Calculated properties

| Formula | Symmetry | Case | Method | Remark | Result | expt. |
|---|---|---|---|---|---|---|
| low-density a-InGaZnO4 model with ρ = 4.75 g·cm⁻³ | - | O atom (neighbours Ga at 1.89 Å (which has 4 O), Zn at 2.00 Å (2 O), Zn at 2.13 Å (4 O), In at 2.21 Å (5 O); 2.5 Å from the defect) at an O vacancy (charge 0; the missing O was bonded to 2 In and 1 Zn; nearest metals Zn at 1.6 Å, In at 1.9 Å, In at 2.5 Å, Ga at 3.0 Å and Ga at 3.5 Å), 1 eV broadening, energies calibrated against the measured ZnO peak | LAK with a full core hole on r²SCAN geometries | such values missed their lab check; a learned potential made the glass | O K-edge absorption onset at a cross section of 0.25 Mb 531.43 eV; absorption-weighted mean photon energy ⟨E⟩ at the O K edge from 528 to 548 eV 538.40 eV; O K-edge XANES peak energy (peak 1 of 3) 533.4 eV; energy of the 2nd of 3 maxima in the oxygen K-edge X-ray absorption spectrum 537.9 eV; energy of the 3rd of 3 absorption maxima at the oxygen K edge 542.4 eV | - |
| Q³ α-cristobalite SiO2(101) surface (4.9 SiOH nm⁻²) | - | band of the C-H stretch of CH bonded to two C and Hf (10 modes per cell) at the reacting site after the step O-H* + HfCp2Cl2 → O-Hf(C5H5)2Cl* + HCl, cell area 1.6 nm² | DFT-PBEsol | such values missed their lab check in r2SCAN+rVV10; the product may have lower forms | intensity-weighted band centre (harmonic) 3138 cm-1 | - |
| 4H-SiC | P63mc | C on Si's site next to a vacancy of Si, on the hexagonal site of Si and the quasi-cubic site of Si, net spin 2 μB at charge 0 and 3 μB at charge -1, in a metastable form at charge 0 | HISS | may be a broken-symmetry spin state; the spin is unsure; such values missed their lab check | emission FWHM at 0 K for electron capture in charge state 0 0.33 eV; PL band width W(0 K) for hole capture by the -1 state 0.34 eV | - |
| fluorinated anatase TiO2(101), with 5.2 terminal F and 5.2 bridging F per nm², after replacing 0.9 O per nm² by 2 F each | - | 1.16 nm² cell | r²SCAN+rVV10 | a rebuilt layer, which a real surface needn't reach | ΔE_vac vs. the unmodified surface (referenced to the potential deep in the slab) -0.28 eV | - |
| cubic GaAs | - | Be_Ga–V_As center, charge +1, spin 1/2, about Cs symmetry, nucleus: Ga with 4 As at 2.45 to 2.47 Å, 4.04 Å from the atom with the most spin | r²SCAN on HSE06 geometries | this charge is never the stable one; the isotropic part lacks core polarization; in a test radical the isotropic part was over 25% off the all-electron value | ⁶⁹Ga isotropic hyperfine coupling 63.3 MHz; Ga-69 dipolar hyperfine constant A_dip (A∥ = A_iso + 2A_dip) 5.13 MHz | - |
| Sn 3-atom cluster supported on TiN(111) with a complete F layer occupying the next layer of N sites | - | no reaction with the surface | DFT-PBEsol | the same calculation in r2SCAN+rVV10 missed its lab check; an idealized termination | energy of the non-flat (heaped or upright) geometry referenced to the flat-lying geometry 0.01 eV | - |
| diamond-cubic Ge | - | S_Ge defect, lowest-energy configuration for each charge state | DFT-HSE06 | - | (0/+) thermodynamic transition level above the valence band edge 0.48 eV; pressure coefficient of ε(+1/0) − E_V -18 meV/GPa; d[E_C − ε(+1/0)]/dP 69 meV/GPa | Ge (Fd-3m): defect level below the conduction band = 0.3 eV (for S, donor (+/0), substitutional) |
| a-Ga-Zn-O (cation ratio Ga:Zn = 2:1) | - | Zn atom (with a share of the trapped electrons; neighbours O at 1.98, 2.04 and 2.09 Å; nearest metal Ga at 2.35 Å; 1.25 Å from the defect) at an O vacancy with one H 4.1 Å away (charge -1; as H on metal; the missing O was bonded to 2 Ga and 1 Zn; the metals nearest to the vacant site are Zn at 1.3 Å, Ga at 1.4 Å, Ga at 2.5 Å, Ga at 3.3 Å and Ga at 3.7 Å) | LAK on r²SCAN geometries | such values missed their lab check; a learned potential made the glass; metals trap two of the electrons; includes a lasting rearrangement of the glass | ⁶⁷Zn quadrupolar coupling constant C_Q -26.1 MHz; asymmetry η_Q of the quadrupole coupling tensor 0.35 | - |
| tetragonal TiAl | No. 123 | freestanding NW (wire axis ∥ [100], D = 1.28 nm), Miller indices of the 4-atom cell, 32 atoms per periodic unit, composition Al16Ti16 | PBEsol on rescaled r²SCAN geometries | - | electronic density of states at the Fermi energy, N(E_F) 0.903 states/(eV atom) | - |
| polar orthorhombic (Pca21) Hf0.5Zr0.5O2 with Zn on 6.25% of the cation sites and W on 6.25% of the cation sites | - | stress-free, one quasi-random Hf14Zr14Zn2W2O64 cell | DFT (LDA) | not checked against measurements | ε_∞ (mean) 5.51 | - |
| cubic diamond (C) | - | Al_C–Sn_C center, charge +1, atom: Al with 9 C at 1.80 to 2.11 Å and 1 Sn at 2.30 Å, part of the defect | PBEsol ΔSCF on r²SCAN geometries | such values missed their lab check, which had only other elements; one k-point can split like atoms by about 0.3 eV | Al 2p core-level binding energy shift relative to substitutional Al on the C site in charge state -1 5.20 eV | - |
| A-type La2O3 | - | N_O–Zr_La center, q = 0, 4-fold coordinated O site, C3v symmetry | HSE06 at r²SCAN's lattice | - | N–Zr bond length at the defect 1.952 Å | - |
| silicon dangling-bond defect with one germanium, one oxygen and one silicon neighbor close to the interface of SiO2 on Si0.5Ge0.5(001) strained to the silicon lattice constant | - | 0.7 Å into the Si0.5Ge0.5 from interface 2, total charge 0, reaction: Si-H + H2O → Si-OH + H2 | RPBE | one path at one site in one model; an end point may not be fully relaxed; not checked against measurements | forward reaction barrier 1.55 eV; activation energy for the reverse reaction, E_a,r 1.37 eV; ΔE = E_final − E_initial 0.19 eV | - |
| H out-diffusion at the N-terminated ε-TaN(10-11) surface | - | 9.5 H/nm² adlayer (8 per cell), initial state: weakest-bound atom at its most stable site up to 2.15 Å deep, final state: at its most stable surface site, others adsorbed throughout | RPBE on rescaled rev-vdW-DF2 geometries | not checked against measurements; the highest saddle may be that of a move along the surface; the saddle leads to a state with another adatom moved; not the effective barrier, as the route passes a lower minimum that would trap the atom | energy of the saddle point relative to the starting site, without zero-point energy 1.30 eV | - |
| MoHCp(CO)3 adsorbed on Mo(110) precovered with 11.4 H per nm² | - | 1.75 nm² cell | r²SCAN+rVV10//rev-vdW-DF2 | the same calculation in rev-vdW-DF2 missed its lab check on clean surfaces; it may split as it lands | adsorption energy ΔE_ads (exothermic negative) -5.09 eV | - |
| NH2/NH-terminated β-Si3N4(0001) (6.0 NH2 nm⁻², 6.0 NH nm⁻²) | - | band of the wag of NH2 bonded to Hf and Si (the 3rd highest in wavenumber of 3 such; one mode per cell) at the reacting site before the step N-HfCl3* + N2H4 → N-HfCl2(NHNH2)* + HCl (earlier: HfCl4 binds at N-H and loses Cl as HCl), cell area 1.5 nm² | r²SCAN+rVV10 | not checked against measurements; less sure, as it couples to atoms that were held | surface-normal component of the infrared intensity per cell 13 km/mol | - |
| rhombohedral BaTiO3 | - | Si_Ba defect | DFT-HSE06 | a charge may not be stable; the host's gap is unsure | (0/2+) thermodynamic transition level above the valence band edge 3.39 eV; (0/2+) thermodynamic transition level below the conduction band edge 0.77 eV; (-/0) thermodynamic transition level above the valence band edge 3.48 eV; (-/0) thermodynamic transition level below the conduction band edge 0.68 eV | - |
| cyclo[C(CHCH3)CHCHCHCH] adsorbed on Ni/Si-terminated NiSi(010) (axes b < a < c) | - | - | optB88-vdW//rev-vdW-DF2 | the same calculation in rev-vdW-DF2 missed its lab check | adsorption energy ΔE_ads (exothermic negative) -3.01 eV; E_form using CH4 gas and H2 gas as references 5.20 eV | - |
| adlayer of vtms on Al/Cu-terminated θ-CuAl2(101) | - | 1.88 nm² cell, vtms: vinyltrimethylsilane, SiC5H12 | rev-vdW-DF2 | not checked against measurements | average adsorption energy per adsorbate at a coverage of 0.5 nm⁻² (negative if bound) -0.87 eV; average adsorption energy per adsorbate at a coverage of 1.1 nm⁻² (negative if bound) -0.86 eV; average adsorption energy per adsorbate at a coverage of 1.6 nm⁻² (negative if bound) -0.87 eV; average adsorption energy per adsorbate at a coverage of 2.1 nm⁻² (negative if bound) -0.91 eV; average adsorption energy per adsorbate at a coverage of 2.7 nm⁻² (negative if bound) -0.81 eV | - |
| TiF4* → TiF3* + F* on Al3Ti(110), Al-terminated, 5.7 C2H5 nm⁻² precoverage | - | surface cell area 1.4 nm² | optB88-vdW//rev-vdW-DF2 | the same calculation in rev-vdW-DF2 missed its lab check on clean surfaces' barriers; the barrier may be too high, as the path starts above the reactants' lowest state; the saddle has no imaginary mode on a rigid slab; the layer rearranges into a higher form than its reference, and a lower one may exist; any barrier to entering the layer is left out | transition-state energy referenced to the vapour-phase reactant -0.05 eV | - |
| bare Si(100), with buckled dimers (p(2×2)) | - | Si atom (in Cl3Si; bonded to 3 Cl, and to Si of the surface) of the adsorbed product of the step SiCl3* → SiCl2* + Cl* (earlier: Si2Cl6 dissociates at its bond to SiCl3; SiCl3 = trichlorosilyl), coverage 0.85 per nm² | r²SCAN+rVV10 | the product may have lower forms | length of the shortest silicon–chlorine bond 2.03 Å; max. Si-Cl bond distance 2.07 Å; adsorbate–surface Si–Si bond length 2.36 Å; vertical offset Δz from the highest non-H atom of the pre-adsorption surface 1.7 Å | - |
| amorphous HfO2 on monolayer WSe2 | - | W atom (bonded to 5 Se at 2.47 to 2.55 Å; 2.6 Å from the defect's centre; 3.0 Å into the monolayer WSe2 from the other interface) at a Se vacancy (charge -2; 1.6 Å into the monolayer WSe2 from the interface) in a stack | r²SCAN ΔSCF on HSE06+D3(BJ) geometries | atoms' shifts narrowly missed their lab check; one small model of the interface | W 4f core-level binding-energy shift relative to the mean line inside the defect-free monolayer WSe2 -1.24 eV | - |
| free-standing ZrO2 slab (parent phase: polar orthorhombic Pca21, orientation: (101), cation layers: 8) | - | c as the polar axis, uptake of 3 NH3 per surface in a 37 Å² cell | one-shot HSE06 on r²SCAN+rVV10 orbitals and geometries | not checked against measurements; the bare film is only metastable; it may have no barrier to the lower form; sensitive to the arrangement of H; only metastable | IP − IP_bare (each from the bulk valence band edge and averaged over both faces) -1.99 eV | - |
| diffusion of the Si vacancy along the coincidence interface of tetragonal MoSi2(110) with bcc Ta(110) | - | commensurate 3:7 supercell, rotated 24.7°, with Ta strained 1.4%/-3.1% | DFT-r2SCAN | this method missed its lab check; an idealized interface | migration barrier in the easiest direction minus the bulk's, plus the segregation energy -0.02 eV | - |